{"compound": "F loss from WOF4* to give WOF3* and F* on the Si-terminated (112) facet of tetragonal-phase WSi2 already carrying 6.4 Cl adatoms per nm²", "system": "in-plane cell area 1.24 nm²", "method": "harmonic transition-state theory on rev-vdW-DF2", "remark": "this method missed its lab check on clean surfaces' barriers; the surface itself rearranges; the layer has a lower arrangement that the search missed; may include a further rebuilding of the surface; may be too fast, as any rise to the separated fragments isn't counted", "log10 of the forward rate constant in s⁻¹ (200 °C)": 4.3, "log10 of the forward rate constant in s⁻¹ (300 °C)": 5.6, "log10 of the forward rate constant in s⁻¹ (400 °C)": 6.6}
{"compound": "hexagonal wurtzite CdS (P6₃mc) containing 2.8×10²⁰ I per cm³ on S sites, 1.39% of them", "system": "periodically repeated neutral impurity, at the pure host's r2SCAN+rVV10 lattice constants, SOC not included", "method": "TASK on r2SCAN geometries", "remark": "not checked against measurements", "band velocity relative to the undoped band's (corrected for the array's band folding, at the Fermi surface)": 1, "spectral weight kept by the unfolded band (at the Fermi surface) [%]": 98, "share of the band on I (at the Fermi surface) [%]": 0.5, "share of the band on the replaced atom before doping (at the Fermi surface) [%]": 0.6}
{"compound": "bare p(2×2) buckled-dimer (100) surface of germanium modified by adding 9.4 fluorine atoms per square nanometer", "system": "recoil ejection of GeF from the surface, outward-normal kick to the whole GeF group, 2 Ge-Ge and 2 Ge-F bonds to the surface, Ge 1.73 Å below the highest atom, 1.28 nm² cell, 0 K", "method": "DFT-r2SCAN", "mean length of its Ge-Ge bonds to the surface (before the kick) [Å]": 2.42, "mean length of its Ge-F bonds to the surface (before the kick) [Å]": 2.00, "Ge-F bond length within the group (before the kick) [Å]": 1.73, "total Bader charge of the group (before the kick) [e]": 0.66, "mean Bader charge of the F bonded to it (before the kick) [e]": -0.77}
{"compound": "supported cluster of 5 magnesium atoms on bare β-Si3N4(0001)", "system": "minimum-energy piled-up or vertical arrangement", "method": "r2SCAN+rVV10", "remark": "an atom lies within the surface; the surface is metastable, as it has a lower form", "shortest Mg-Mg distance within the cluster [Å]": 3.20, "shortest distance to a surface N atom [Å]": 2.06, "net Bader charge on the cluster [e]": 6.65, "net Hirshfeld spin moment on the cluster [μB]": 0.1, "adhesion energy against the free cluster frozen in this shape (positive if bound) [eV]": 13.89}